Formula; Symmetry; Case; Method; Remark; Result
gas-phase abstraction Pt(MeCp)(CH3)3 + Cl → Pt(cyclo[C(CH2)CHCHCHCH])(CH3)3 + HCl; -; -; PW6B95-D3(BJ)//ωB97X-D3(BJ); the same calculation in ωB97M-V missed its lab check on transition metals' reaction enthalpies; reaction enthalpy at 298 K -51.6 kJ/mol
pristine monoclinic HfO2(-111); -; reaction Hf(hfac)3* + Hhfac(g) → Hf(hfac)4* + H* (on O) at a top Hf atom (originally bonded to 6 O), 1.31 nm² cell; ωB97M-V//r2SCAN+rVV10; "not checked against measurements; a state may be metastable; crowded by its periodic images"; reaction energy of the ligand's uptake -1.23 eV
Hf0.5Zr0.5O2 (Pca2₁) doped with Si at 6.25% of the cation sublattice; -; (111) film at -2% biaxial strain, one quasi-random Hf15Zr15Si2O64 cell, uniform polarization reversal with the polar and spacer layers swapping roles; HSE06 on r2SCAN+rVV10 geometries; -; calculated band gap (at the transition state) 5.9 eV
cubic zirconium trialuminide; No. 221; zirconium on the aluminum site; PBEsol + dilute-defect thermodynamics; not checked against measurements; effective formation energy at low temperature (stoichiometric crystal) 0.91 eV
shorted FeCAP made of (111)-oriented Pca21 Hf0.5Zr0.5O2 and Ru(0001) electrodes; -; 6 cation planes thick, ordered alloy, hcp Ru strained to fit the film, abrupt single-domain model, polarization counted from cubic fluorite, polarized from bottom to top, with one added H atom just under cation plane 6 from the bottom (by its place in the cubic fluorite), one per 45 Å², neutral cell; RPBE on r2SCAN+rVV10 geometries; not checked against measurements; formation energy of the added H (relative to H2 at 0 K, uncorrected) 0.81 eV
amorphous SiO2 with 4.1 OH per nm²; -; reaction AlMe2(OiPr) → AlC4H10O* + CH3* (AlMe2(OiPr) = isopropoxodimethylaluminium), 1.45 nm² cell; HSE06-D3(BJ)//r2SCAN+rVV10; "r2SCAN+rVV10 missed its lab check on barriers; one patch of a glass that a learned potential made; the adsorbed and transition states count from slightly different forms of the surface; the slab has a lower form"; activation barrier (from the adsorbed state) 3.63 eV
aluminum nitride; -; pair made of an oxygen-for-nitrogen substitution and a nitrogen monovacancy, charge -1, spin 1/2, about Cs symmetry, nucleus: Al with 3 N at 1.91 to 1.95 Å, 2.65 Å from the atom with the most spin, mean of 2 alike; PBEsol on HSE06 geometries; the isotropic part lacks core polarization; "isotropic ²⁷Al hyperfine coupling a 322 MHz; axial ²⁷Al hyperfine coupling b (A∥ = a + 2b) 17.8 MHz"
bare W(110); -; "MoCl5 adsorbed on a full inhibitor layer of ethanethiol (bound by EtSH → C2H5S* + ½ H2; 6.1 per nm²), 1.48 nm² cell"; r2SCAN+rVV10; the adsorbed precursor is ionized, so this holds only at about one per cell; "shortest distance from the molecule's Cl to an inhibitor's H 2.72 Å; height of the precursor's Mo above the undisturbed layer's top heavy atom 2.6 Å; net Bader charge of the adsorbed molecule -0.88 e"